compound & theory & remark & result & experimental value \\
\hline
YPd3(100) grown on Cu(100) & r2SCAN+rVV10 & - & work of separation 3.54 J/m²; shortest distance across 2.50 Å; contact potential 0.274 eV & - \\
Pmmn CrSBr(001) on C2/m Al2O3(100) & r2SCAN+rVV10 & - & work of separation 0.242 J/m²; shortest distance across 3.39 Å; interface dipole -0.128 eV & - \\
tetragonal HfO2(100) grown on InAs(110) & r2SCAN+rVV10 & - & work of separation 0.833 J/m²; shortest distance across 2.02 Å; interface dipole -1.51 eV & - \\
SiC(111)A [F-43m] grown on hexagonal GaN(0001)B, lattice match 3 & r2SCAN+rVV10 & - & work of separation 7.05 J/m²; shortest distance across 1.82 Å; interface dipole 1.09 eV & - \\
Ba5Sb4(001) grown on NaCl(100), lattice match 2 & r2SCAN+rVV10 & - & work of separation 0.298 J/m²; shortest distance across 3.07 Å; interface dipole -0.439 eV & - \\
P-3m1 Ta2C(0001) on P4/mmm TlAlF4(001) & r2SCAN+rVV10 & this method failed a lab check: work of separation & work of separation 0.530 J/m² & - \\
CaHCl(001) grown on InP(100) & r2SCAN+rVV10 & - & work of separation 0.207 J/m²; shortest distance across 3.01 Å; interface dipole -0.398 eV & - \\
Na2O(111) grown on ZnO(0001)A & r2SCAN+rVV10 & - & work of separation 1.38 J/m²; shortest distance across 2.06 Å; interface dipole -2.54 eV & - \\
Pnma MgB4(001) on P42/mnm TiO2(101), fit 3 & r2SCAN+rVV10 & - & work of separation 2.48 J/m²; shortest distance across 1.44 Å; interface dipole -0.797 eV & - \\
Tl2PtCl6(100) grown on La2SiO5(010) & r2SCAN+rVV10 & - & work of separation 0.452 J/m²; shortest distance across 2.31 Å; interface dipole -0.0276 eV & - \\
TiN(100) grown on Rh2S3(100) & r2SCAN+rVV10 & this method failed a lab check: work of separation & work of separation 1.42 J/m² & - \\
BaCu2O2(100) grown on LiCoO2(0001) & r2SCAN+rVV10 & - & work of separation 1.56 J/m²; shortest distance across 1.79 Å; interface dipole 1.34 eV & - \\
CuMnAs(001) grown on IrGe(001) & r2SCAN+rVV10 & - & work of separation 3.10 J/m²; shortest distance across 2.35 Å; contact potential -0.235 eV & - \\
orthorhombic SrZrO3(010) grown on Sr3Sn2O7(100) & r2SCAN+rVV10 & - & work of separation 2.73 J/m²; shortest distance across 2.09 Å; interface dipole 1.44 eV & - \\
Pt(001) coating on MgO(110) & r2SCAN+rVV10 & this method failed a lab check: a work of adhesion's change between two substrates & work of separation 2.05 J/m²; work of adhesion (at most twice the metal's surface energy) 2.05 J/m²; contact angle 100 degrees & Pt on MgO: work of adhesion 1.51 J/m² ((100) face, solid metal particles, ultrahigh vacuum, GISAXS particle shape) \\
P63/mmc Mg(0001) on Fddd RuAl2(001) & r2SCAN+rVV10 & this method failed a lab check: work of separation & work of separation 2.09 J/m² & - \\
trigonal Pr2O3(0001) grown on BP(111)B & r2SCAN+rVV10 & - & work of separation 1.05 J/m²; shortest distance across 1.33 Å; interface dipole -1.17 eV & - \\
IrSi(011) grown on hexagonal CdSe(10-10) & r2SCAN+rVV10 & this method failed a lab check: work of separation & work of separation 1.04 J/m² & - \\
AgAlS2(110) grown on ZnGeP2(110) & r2SCAN+rVV10 & - & work of separation 1.58 J/m²; shortest distance across 2.30 Å; interface dipole 0.0500 eV & - \\
Bi(01-12) grown on Ta2Ni(110) & r2SCAN+rVV10 & - & work of separation 2.84 J/m²; shortest distance across 2.81 Å; contact potential -0.0585 eV & - \\
Pnma PtSi(101) on P63/mmc PtSn(10-10) & r2SCAN+rVV10 & - & work of separation 1.82 J/m²; shortest distance across 2.60 Å; contact potential 0.579 eV & - \\
I4/m Ta4N5(001) on Fm-3m HfN(100) & r2SCAN+rVV10 & - & work of separation 3.97 J/m²; shortest distance across 2.13 Å; contact potential 0.758 eV & - \\
R-3m Pt3Te4(0001) on Pm-3m ScRh3(111) & r2SCAN+rVV10 & - & work of separation 2.15 J/m²; shortest distance across 2.48 Å; contact potential 0.511 eV & - \\
Al(111) grown on TiAl(101), lattice match 3 & r2SCAN+rVV10 & - & work of separation 2.76 J/m²; shortest distance across 2.58 Å; contact potential -0.265 eV & - \\
CaCrO4(100) grown on CsCuO(010) & r2SCAN+rVV10 & - & work of separation 0.522 J/m²; shortest distance across 2.80 Å; interface dipole 3.23 eV & - \\
InGaN2(100) [wurtzite (11-20)] grown on rhombohedral BaTiO3(11-20) & r2SCAN+rVV10 & - & work of separation 1.33 J/m²; shortest distance across 1.89 Å; interface dipole 1.44 eV & - \\
Ir(111) on ThO2(111) (fluorite structure) & r2SCAN+rVV10 & this method failed a lab check: a work of adhesion's change between two substrates & work of separation 1.24 J/m²; work of adhesion (at most twice the metal's surface energy) 1.24 J/m²; contact angle 125 degrees & - \\
two-layer LuTe3 slab & r2SCAN+rVV10 & this method failed a lab check: work of separation & work of separation 0.385 J/m² & - \\
I41/amd Sn(101) on C2/m NbAs2(10-1) & r2SCAN+rVV10 & - & work of separation 1.06 J/m²; shortest distance across 2.70 Å; contact potential -1.03 eV & - \\
CoPt(100) grown on Bi2Se3(0001) & r2SCAN+rVV10 & this method failed a lab check: work of separation & work of separation 1.74 J/m² & - \\
Pnma Ca2GeO4(101) on C2/c Y2GeO5(10-1) & r2SCAN+rVV10 & - & work of separation 1.67 J/m²; shortest distance across 2.17 Å; interface dipole -3.23 eV & - \\
Y3TaO7(010) grown on Bi2TeO6(010) & r2SCAN+rVV10 & - & work of separation 1.62 J/m²; shortest distance across 2.11 Å; interface dipole -0.202 eV & - \\